Computed values

clean Co(0001), C atom (bonded to 2 H, O and C) of intact adsorbed BuOH, adsorbate coverage of 1.19 per nm² by RPBE ΔSCF on r2SCAN+rVV10 geometries (remark: not checked against measurements) → core-level C 1s binding-energy shift (relative to C bonded to 2 H, O and C in gaseous BuOH, after adding the adsorbate-free surface's work function) -0.79 eV
rutile SnO$_2$(110) bearing terminal and bridging OH at 4.7 and 4.7 nm⁻² respectively, C atom (in C2H5Ga; bonded to 3 H and C) of the adsorbed product of the step O-H* + O-GaEt2* → (O)2GaEt* + C2H6 (earlier: GaEt3 binds at O-H and loses Et as C2H6), adsorbate coverage of 0.78 per nm² by HSE06 ΔSCF on r2SCAN+rVV10 geometries (remark: not checked against measurements; the product may have lower forms) → core-level C 1s binding-energy shift (relative to C bonded to 3 H and C in gaseous GaEt3) -0.74 eV
SiO$_2$ on polar 4H-SiC surfaces, C atom (bonded to 3 Si at 1.77 to 1.79 Å; 2.4 Å from the defect's centre; 1.0 Å into the 4H-SiC from the interface at the Si face (0001) of 4H-SiC) at a Si vacancy with added 2 H (charge -2; 3.4 Å into the 4H-SiC from the interface at the Si face (0001) of 4H-SiC) in a stack by r2SCAN ΔSCF on HSE06 geometries (remark: atoms' shifts narrowly missed their lab check; one small model of the interface) → core-level C 1s binding-energy shift (relative to the mean line inside the 4H-SiC without the defect) -2.42 eV
amorphous HfO$_2$ with 6.7 OH groups/nm², C atom (bonded to H and 2 C; one of 4 alike) of intact adsorbed benzotriazole, adsorbate coverage of 0.84 per nm² by r2SCAN ΔSCF on r2SCAN+rVV10 geometries (remark: not checked against measurements; one small patch, and a learned potential made the glass) → core-level C 1s binding-energy shift (relative to C bonded to H and 2 C in gaseous benzotriazole, a mean over 4 such atoms) -0.77 eV, initial-state part of the C 1s shift (relative to C bonded to H and 2 C in gaseous benzotriazole, a mean over 4 such atoms) 0.43 eV, final-state (screening) part of the C 1s shift (relative to C bonded to H and 2 C in gaseous benzotriazole, a mean over 4 such atoms) -1.20 eV